Ru2MnSn (Fm-3m), (100) surface, ending in MnSn over 2 Ru
functional: r2SCAN meta-GGA
workfunction: 3.59 eV

N4 P2 Sn1(100) slab (No. 35), terminated by half a layer of Sn4N4 over 4 P, from the bulk band edges
functional: r2SCAN meta-GGA
VBM depth below vacuum: 5.70 eV